(100)-oriented Co₂Ru surface (C2/m), 9.0 Å film by PBEsol → electronic DOS in a window of about ±0.2 eV centered on the Fermi energy 1.281 states/eV per atom, degree of spin polarisation around EF -11.45 %, largest atomic spin magnetic moment 1.738 μB
MnP-type PdSi (Pnma) by PBE → electronic DOS in a window of about ±0.2 eV centered on the Fermi energy 0.238 states/eV per atom
BiRh, (10-10) film, about 7 Å thick, with Mg for the outermost Bi by PBE (remark: doubtful) → electronic DOS in a window of about ±0.2 eV centered on the Fermi energy 0.590 states/eV per atom
(100)-oriented Zr₅CN₄ surface (C2/m), 4.7 Å film by WC → electronic DOS in a window of about ±0.2 eV centered on the Fermi energy 0.496 states/eV per atom
(010)-oriented SnSi₂CGe₂ surface (Cm), 5.5 Å film by PBE → electronic DOS in a window of about ±0.2 eV centered on the Fermi energy 0.331 states/eV per atom
Ta3Ge2Si4, (001) film, about 13 Å thick ({0001} on the underlying hexagonal axes) by SCAN → electronic DOS in a window of about ±0.2 eV centered on the Fermi energy 0.575 states/eV per atom
(111)-oriented fluorite-type CoSi₂ surface, 12.4 Å film by rVV10 → electronic DOS in a window of about ±0.2 eV centered on the Fermi energy 0.536 states/eV per atom
MnP-type NiSi (Pnma), (110) surface, 5.6 Å film by r2SCAN+rVV10 → electronic DOS in a window of about ±0.2 eV centered on the Fermi energy 0.407 states/eV per atom
TiGaSb (Fdd2), (100) surface, 4.0 Å film by PBE → electronic DOS in a window of about ±0.2 eV centered on the Fermi energy 0.616 states/eV per atom
TiSnS4 (C2/m) by optB86b-vdW → electronic DOS in a window of about ±0.2 eV centered on the Fermi energy 0.174 states/eV per atom
(101)-oriented θ-CuAl₂ surface (I4/mcm), 9.4 Å film by r2SCAN+D3(BJ) → electronic DOS in a window of about ±0.2 eV centered on the Fermi energy 0.348 states/eV per atom
(010)-oriented ordered Zr₀.₅Ti₀.₅Si surface (Pmc2₁), 15.4 Å film by PBE → electronic DOS in a window of about ±0.2 eV centered on the Fermi energy 0.632 states/eV per atom
NiGe, (100) film, about 8 Å thick, with Si for the outermost Ge by LDA (remark: doubtful) → electronic DOS in a window of about ±0.2 eV centered on the Fermi energy 0.585 states/eV per atom
(100)-oriented ordered W₀.₅Mo₀.₅ surface (C2/m), 8.9 Å film by PBEsol → electronic DOS in a window of about ±0.2 eV centered on the Fermi energy 0.801 states/eV per atom
δ-WN (P-6m2) by LDA → electronic DOS in a window of about ±0.2 eV centered on the Fermi energy 0.510 states/eV per atom, avg. Fermi velocity vF 7.126 10⁵ m/s
3R-NbSe₂, sheet, 3 layers by rev-vdW-DF2 → electronic DOS in a window of about ±0.2 eV centered on the Fermi energy 0.880 states/eV per atom
CoFe, (100) film, about 8 Å thick by PBE+rVV10L → electronic DOS in a window of about ±0.2 eV centered on the Fermi energy 1.077 states/eV per atom, largest atomic spin magnetic moment 2.922 μB
TaCr₃CN₃ (P3m1) by PBEsol → electronic DOS in a window of about ±0.2 eV centered on the Fermi energy 0.413 states/eV per atom
(100)-oriented Sn₆CuAu₅ surface (C2/m), 13.2 Å film by PBEsol → electronic DOS in a window of about ±0.2 eV centered on the Fermi energy 0.439 states/eV per atom
(112̄0)-oriented Mo₃CrC₂N₂ surface (P3̄m1), 4.2 Å film by PBEsol → electronic DOS in a window of about ±0.2 eV centered on the Fermi energy 0.726 states/eV per atom, degree of spin polarisation around EF 4.45 %, largest atomic spin magnetic moment 0.424 μB
V (Im-3m), (110) surface, 12.7 Å film by PBE → electronic DOS in a window of about ±0.2 eV centered on the Fermi energy 1.702 states/eV per atom
(0001)-oriented Ag₂Li surface (P3̄m1), 13.7 Å film by PBEsol → electronic DOS in a window of about ±0.2 eV centered on the Fermi energy 0.282 states/eV per atom
TiNbSi4 (F222), (110) surface, 8.3 Å film by PBE → electronic DOS in a window of about ±0.2 eV centered on the Fermi energy 0.518 states/eV per atom
(110)-oriented beta-AlLi surface, 4.5 Å film by r2SCAN+D3(BJ) (remark: doubtful) → electronic DOS in a window of about ±0.2 eV centered on the Fermi energy 0.308 states/eV per atom
SiC (P63/mmc), (10-10) surface, 7.4 Å film by PBE → electronic DOS in a window of about ±0.2 eV centered on the Fermi energy 0.423 states/eV per atom
(110)-oriented In₂RuLi surface (Fm3̄m), 11.4 Å film by r²SCAN → electronic DOS in a window of about ±0.2 eV centered on the Fermi energy 0.529 states/eV per atom
(100)-oriented Ir₂CeP₂ surface (P4/nmm), 4.1 Å film by PBEsol → electronic DOS in a window of about ±0.2 eV centered on the Fermi energy 1.192 states/eV per atom
Li, (11-20) film, about 8 Å thick, with Sc for the outermost Li by PBE → electronic DOS in a window of about ±0.2 eV centered on the Fermi energy 1.900 states/eV per atom
BiMn, (10-10) film, about 11 Å thick by PBE → electronic DOS in a window of about ±0.2 eV centered on the Fermi energy 0.506 states/eV per atom, degree of spin polarisation around EF -4.58 %, largest atomic spin magnetic moment 3.649 μB
Co2NiSi6 (Immm), (100) surface, 3.8 Å film by PBEsol → electronic DOS in a window of about ±0.2 eV centered on the Fermi energy 0.534 states/eV per atom
(001)-oriented CoMo₂S₄ surface (C2/m), 10.8 Å film by LDA → electronic DOS in a window of about ±0.2 eV centered on the Fermi energy 0.760 states/eV per atom
HfZr3N4 (Imm2) by PBEsol → electronic DOS in a window of about ±0.2 eV centered on the Fermi energy 0.257 states/eV per atom